Within DFT-LDA, BaLiBi (P63/mmc, hexagonal) (+1.8% shear strain between [0001] and [1-100]) is found to have a theoretical band gap of 0.62 eV.
Within HSE06+D3(BJ), C2H14F4O5SeZr (P-1, triclinic) is found to have a theoretical band gap of 6.43 eV.
Within r2SCANh, H6VO3F3 (R3m, rhombohedral) is found to have a theoretical band gap of 2.75 eV.
InGaSSe (R3m, rhombohedral) (+0.8% biaxial strain in the (0001) plane) was studied in DFT-LDA, where its theoretical band gap equals 0.26 eV.